Calculated properties

We ran r2SCAN+rVV10 on the reaction HfCp(NMe2)3 → C11H22HfN3* + H* (by C-H scission; HfCp(NMe2)3 = (cyclopentadienyl)tris(dimethylamido)hafnium) at a full inhibitor layer of CF3COOH (bound by CF3COOH → C2O2F3* + ½ H2; 6.1 per nm²), less one molecule per cell, on bare Cu(111) (1.48 nm² cell) (remark: an unconfirmed saddle; the inhibitors move aside, over an unknown barrier) and found that its Bader charge on the reacting Cu atom in the transition state is 0.03 e, its Bader charge on the reacting C atom in the transition state is 0.61 e and its Bader charge on the reacting H atom in the transition state is -0.15 e.